{"formula": "CaFeV3O10", "sg": "P-1", "xc": "PBE+U", "magnetization M [μB per atom]": 0.00}